With r2SCAN, we obtain for Sr2Pt3InGe4 in P-4m2, tetragonal a volume per atom of 20.5 Å^3/atom.

Calculations on PtV2Te6 in C2/m, monoclinic with r2SCAN+rVV10 yield a volume per atom of 26.1 Å^3/atom.

With r2SCAN, we obtain for Sc4PdCu2Al in R-3m, rhombohedral a volume per atom of 17.9 Å^3/atom.

Calculations on Rb2SrCeO4 in P2/m with r2SCAN yield a volume per atom of 18.8 Å^3/atom.

With r2SCAN+rVV10, we obtain for Y6AgTe5 in C2/m, monoclinic a volume per atom of 28.7 Å^3/atom.

Calculations on Ra2CrTaO6 in Fm-3m, cubic with r2SCAN+U yield a volume per atom of 13.6 Å^3/atom.

With r2SCAN, we obtain for LaRh6GeSi3 in P-6m2, hexagonal a volume per atom of 15.0 Å^3/atom.

With r2SCAN, we obtain for Rh4Zn2AlSn in P4/mmm, tetragonal a volume per atom of 14.1 Å^3/atom.